Crystal & Case & Functional & Remark & ¹⁷O quadrupole coupling C_Q (eQV_zz/h) [MHz] & η (EFG) \\
\hline
amorphous In-Ga-Zn-O (In:Ga:Zn = 4:1:1) & O atom (bonded to 2 In and 2 Zn; 3.41 Å from the defect) at an O vacancy holding one H (charge -1; as H on metal; the missing O was bonded to 1 In and 2 Ga; nearest metals Zn at 1.7 Å, In at 1.8 Å, In at 2.3 Å, In at 2.4 Å and Ga at 3.5 Å) & DFT-r2SCAN & such values missed their lab check; a learned potential made the glass; metals trap two of the electrons, and in HSE06 such forms are almost never as stable as charge +1 & 2.64 & 0.56 \\